* Ti₃C₂N in Immm, orthorhombic, (010)-oriented surface, 8.5 Å slab: DFT-LDA electron work function 4.13 eV
* SnAsTe₃, P(As) defect in a sheet, 1-in-7 replacement: HSE (remark: doubtful: the cells may differ in a second way, such as a distortion that only some of them made, so their differences needn't come from the stated change) electronic DOS in a window of about ±0.4 eV centered on the Fermi energy 0.280 states/eV per atom
* SrFe₂ZrO₆ in Pmn2₁, orthorhombic, (110)-oriented surface, 8.8 Å slab: r²SCAN (remark: not the ground state) largest single-site spin moment (m_max) 3.978 Bohr magnetons
* Co6Zn2C in P4/mmm: r²SCAN total magnetic moment per atom 0.89 μ_B/atom
* UWO₄F₄, nanosheet: HISS electron affinity (EA) 6.94 eV
* RhPt₄Al₅ in P4/m, tetragonal, (101)-oriented surface, 5.6 Å slab: HSE electronic DOS in a window of about ±0.2 eV centered on the Fermi energy 0.309 states/eV per atom
* Li₂RaSiS₄ in I4̄2m, tetragonal, (100)-oriented surface, 9.9 Å slab: GGA-PBEsol electron affinity (EA) 3.26 eV
* MoRu4Ni3 in Pmm2: DFT-LDA electronic DOS in a window of about ±0.4 eV centered on the Fermi energy 1.175 states/eV per atom